The (010) surface of Na2TiNi2S4 in C2/m (3.5 Å film) was studied in r²SCAN, where its E_surf equals 0.41 J m⁻².
CaMgSn in Pnma was studied in HSE06, where its near-Fermi-level density of states (DOS, window half-width ≈ 0.4 eV) equals 0.099 states/eV per atom.
BaCa3Pd in I4mm was studied in PBEsol, where its elastic stiffness coefficient c44 equals 9.43 GPa, its polycrystalline Poisson's ratio ν (Hill average) equals 0.258, its longitudinal sound velocity vl (polycrystalline) equals 3.272 km s⁻¹, its transverse sound velocity vt of the polycrystalline aggregate equals 1.869 km s⁻¹ and its Debye temperature from elastic wave velocities equals 184.3 K.
Within HSE06, Bi substituting for Ge in CaB2GeO6 in R-3 (1 in 4) is found to have a computed largest gap near EF of 3.515 eV, a computed energy of the lowest unoccupied state relative to the highest occupied state of 1.165 eV, a net magnetic moment of the simulation cell (spin only) of 1 μB and a largest local magnetic moment (spin contribution) of 0.189 μB.
ScNiC2 in P4/nmm was studied in r²SCAN, where its near-Fermi-level density of states (DOS, window half-width ≈ 0.2 eV) equals 0.392 states/eV per atom.
Vanadium at the Ti position in titanium(II) sulfide in P-6m2 (1 out of 18) was studied in HSE06, where its near-Fermi-level density of states (DOS, window half-width ≈ 0.4 eV) equals 0.170 states/eV per atom.
Within r2SCAN+D3(BJ), a sheet of HfPtSe3Te in C2/m (1 layer) is found to have a near-Fermi-level density of states (DOS, window half-width ≈ 0.2 eV) of 0.183 states/eV per atom.
Within r²SCAN, a neutral B interstitial in MgPt5Ag2 in C2/m (32-atom cell) is found to have a largest atomic shift in the host crystal of 0.144 angstrom.